Computed values

DFT-r2SCAN gives lead dissolved at low concentration in orthorhombic V3GaC [Cmcm] an enthalpy of solution of Pb substituting for Ga of 1.53 eV, a ΔH_sol(Pb on Ga site) at saturation of 1.53 eV and a relaxation volume of Pb on the Ga site of 8.8 Å3.